Computed values

Compound & Symmetry & Case & Theory & Remark & Result \\
\hline
the gas-phase reaction HfCpEt3 → HfCpHEt2 + C2H4 & - & - & transition-state theory on ωB97M-V & not checked against measurements; the saddle lies below the separated products & log10 of the high-pressure rate constant in s⁻¹ (200 °C) -1.0; log10 of the high-pressure rate constant in s⁻¹ (300 °C) 1.3; log10 of the high-pressure rate constant in s⁻¹ (400 °C) 2.9 \\
Au_5 on O-terminated TiN(111), O filling every site of the next N layer & - & lowest-energy isomer identified, without surface reaction & r2SCAN+rVV10 & this method missed its lab check; a larger cell may hold a lower, longer shape; an idealized termination & energy per atom relative to the bulk metal 1.50 eV; binding energy per atom against free atoms (positive if bound) 2.32 eV \\
gaseous MoCp(NH2)2⁻ & - & anion of: diamido(cyclopentadienyl)molybdenum & ωB97M-V//ωB97X-D3(BJ) & a ground state's spin is unsure & ground-state spin multiplicity 3 \\
3C-carborundum & F-43m, #216 & carbon vacancy defect adjacent to boron at the carbon position (Vac_C–B_C), charge-state-specific ground-state geometry & r2SCAN & not checked against measurements & lowest principal value of the elastic dipole (positive if it expands the crystal) (charge +1, Fermi level at the valence band top) 3.7 eV; middle principal value of the elastic dipole (positive if it expands the crystal) (charge +1, Fermi level at the valence band top) 6.5 eV; highest principal value of the elastic dipole (positive if it expands the crystal) (charge +1, Fermi level at the valence band top) 8.4 eV \\
amorphous Ta2O5 with 4.7 OH per nm² & - & reaction O-H* + MoO2Cl2 → O-MoO2Cl* + HCl at a full inhibitor layer of (dimethylamino)trimethylsilane (bound by SiMe3(NMe2) + H* → SiC3H9* + C2H7N; 3.9 per nm²), less one molecule per cell,, 1.27 nm² cell, gas at 10 Pa & transition-state theory on r2SCAN+rVV10 & not checked against measurements; one patch of a glass that a learned potential made; the slab has a lower form; with estimated vibrations & Arrhenius activation energy of the reaction from the adsorbed state (400 °C) 0.84 eV; log10 of the prefactor of the reaction from the adsorbed state in s⁻¹ (400 °C) 13.2; log10 of the rate constant of the reaction from the adsorbed state in s⁻¹ (400 °C) 6.9; log10 of the reverse rate constant in s⁻¹ (400 °C) 9.6; log10 of the reaction probability per collision (400 °C) -4.6 \\
an isolated pair of neutral Si and Cu atoms & - & lowest electronic state found, head-on collision, by centre-of-mass energy & scalar-relativistic ωB97M-V & not checked against measurements & distance of closest approach (at 1000 eV) 0.4614 Å; distance of closest approach (at 3000 eV) 0.3077 Å \\
amorphous hydrogenated silicon carbonitride (a-SiCN:H) containing 21 at.% hydrogen (Si46N32C26H28 model) & - & reaction Si-N + HF → Si-F + H-N of one molecule with one Si-N bond, attack on Si bonded to 1 H and 3 N, at one 1.77 Å bond chosen for a low-energy TS, the leaving N linking 3 Si with angles of 113° and 116° to that bond & r2SCAN+rVV10 & this method missed its lab check on reaction energies; the glass is a bond-switching model; this glass's gap and easiest reactions may be those of defects & reaction energy (from the free gas and the empty glass, negative if favourable) -1.38 eV \\
splitting of the Si–Cl bond in SiH(SiH3)2–Cl (a cluster mimicking Si after halogen-based etching) on reaction with HF under aqueous conditions & - & 3 additional explicit H₂O, etchant at 1 mol L⁻¹, associative reaction path & ωB97M-V/C-PCM//B3LYP-D4 & this method missed its lab check & Gibbs energy barrier at 25 °C (largest rise from the reactants or any minimum reached first) 36.8 kJ/mol; log10 of the Eyring rate per bond in s⁻¹ (25 °C, 1 mol/L of etchant) 6.3 \\